Simulation summary

crystal & space group & theory & result \\
\hline
KCd$_2$MnBr$_8$ & P$\bar{1}$ & r2SCAN+U+rVV10 & nearest neighbours (Mn–Br) 2.51 Å; nearest neighbours (Cd–Br) 2.53 Å; nearest neighbours (K–Br) 3.26 Å \\
Tutton salt Cs$_2$Ni(SO$_4$)$_2$·6H$_2$O & - & r2SCAN+U & nearest neighbours (H–O) 0.98 Å; nearest neighbours (S–O) 1.48 Å; nearest neighbours (Ni–O) 2.04 Å; nearest neighbours (Cs–O) 3.05 Å \\
K4U3TiN8 & C2 & r2SCAN & nearest neighbours (Ti–N) 1.96 Å; nearest neighbours (U–N) 2.15 Å; nearest neighbours (K–N) 2.81 Å \\
CaCo$_2$Ga & Pmma & r2SCAN & nearest neighbours (Co–Co) 2.40 Å; nearest neighbours (Co–Ga) 2.55 Å; nearest neighbours (Ca–Co) 2.86 Å \\